DFT results

WC predicts that Ag3Fe [Pm-3m] (remark: not the ground state) has a C11 of 133.3 GPa, a C12 of 115.4 GPa, a C44 of 17.99 GPa, a Poisson's ratio (Voigt–Reuss–Hill average) of 0.446, a longitudinal sound velocity v_l (polycrystalline) of 3.764 km/s and a polycrystalline transverse sound velocity of 1.175 km/s.